Formula; Method; Remark; Result
*BHCl → *BH + *Cl over Ru(0001); rev-vdW-DF2; this method missed its lab check; activation barrier from the adsorbed reactant 0.38 eV
*CH3NCH2 → *CH3NCH + *H over Mo(321); rev-vdW-DF2; this method missed its lab check; "activation barrier from the adsorbed reactant 0.46 eV; energy of the transition state relative to the gas-phase reactant -2.19 eV"